C4H8N2O2Se (space group P-1, triclinic), under uniaxial strain of +3% in the [010] direction by LDA (remark: doubtful) -> average electron effective mass 3.47 m_e